| formula | symmetry | functional | result |
|---|---|---|---|
| C₅H₇AgO₂ | P2₁/c, No. 14 | r2SCAN+rVV10 | electron effective mass parallel to the layers 2.8 m0; electron DOS effective mass 6.7 m0; effective density of states for electrons at T = 300 K 4.3e+20 cm⁻³; ΔE to next CB 0.00 eV; hole mass 3.6 m0; effective hole mass in the layer plane 2.4 m0 |
| NpBaRb₂S₄ | P2/m, No. 10 | r2SCAN+rVV10 | effective electron mass in the b direction 5.0 m0; electron effective mass in a direction tilted 3 degrees from the a axis 10 m0; electron effective mass along a direction 3° from the reciprocal axis c* 45 m0 |
| Ga₂RuY | Pnma, No. 62 | r²SCAN | electron occupation of the 4p subshell per gallium atom 2.1; band center ε_4p − EF of occupied Ga states -3.22 eV |
| CuMn₇P₁₂O₄₈ | P1, No. 1 | r2SCAN+U | magnetic moment 0.06 Bohr magnetons per atom |
| CrFe₂O₅ | C2/c, No. 15 | r2SCAN+U | average Bader charge of Fe 1.92 e; average Bader charge of Cr 2.10 e; average Bader charge of O -1.19 e |
| Cr₂Rb₂GeSe₆ | C2/m, No. 12 | HSE06 | calculated E_gap 1.33 eV |
| SnCo₂Mg₂ | P4/mbm, No. 127 | r²SCAN | mean atoms-in-molecules (AIM) basin volume for Mg 6.4 Å^3; mean atoms-in-molecules (AIM) basin volume for Co 22.0 Å^3; mean atoms-in-molecules (AIM) basin volume for Sn 28.2 Å^3 |
| WMoS4 | P-3m1 | r2SCAN+rVV10 | K0 59 GPa |
| Zn₃AuAg₄ | Pmm2, No. 25 | r²SCAN | interband ε2 at 3 eV 7.6; interband ε2 at 5 eV 3.6 |
| Pd₃ZrSc₂ | Cmmm, No. 65 | r²SCAN | interband ε2 at 0.5 eV 51; interband ε2 at 0.75 eV 20; interband ε2 at 1 eV 14; interband ε2 at 1.25 eV 15; interband ε2 at 1.5 eV 11; interband ε2 at 2 eV 6.3 |
| OsHgCl₅ | P-1, No. 2 | r2SCAN+rVV10 | magnetic moment 0.04 Bohr magnetons per atom |
| Sc₄Ca₂Sb₃O₂ | I4/mmm, No. 139 | r²SCAN | Sc quadrupolar coupling constant CQ (absolute value) 19.6 MHz; highest pure quadrupole resonance frequency of scandium 3.79 MHz; EFG Vzz (O) -0.59 ×10²¹ V/m²; EFG asymmetry parameter η at the O site 0.00; O quadrupolar coupling constant CQ (absolute value) 0.368 MHz; highest pure quadrupole resonance frequency of oxygen 0.110 MHz |